* (Zn, Nb)-codoped w-GaN with Zn on 25% and Nb on 12.5% of cation sites, stress-free, one quasi-random Ga30Zn12Nb6N48 cell, single domain: LDA (remark: the same calculation in r2SCAN+rVV10 missed its lab check) d<sub>33</sub> 5.8 pm/V, d<sub>31</sub> -2.5 pm/V, d<sub>15</sub> -3.2 pm/V, effective d33,f of a film clamped by its substrate, along c 3.94 pm/V
* oxygen interstitial (O_i) in a-InGaZnO<sub>4</sub> quenched at a rate of 270 K/ps, at a site where it rests at charge 0 as a peroxide ion, with O bonded to Ga at 2.10 Å, In at 2.19 Å, Ga at 2.28 Å, and O bonded to In at 2.22 Å, In at 2.24 Å: HSE06 (relaxed in HSE06) (remark: a learned potential made the glass; not checked against measurements, and a related check on crystals missed; the RPA puts such levels lower in energy; one site in one model; includes a lasting rearrangement of the glass) (2−/0) level's depth below the conduction band minimum 1.18 eV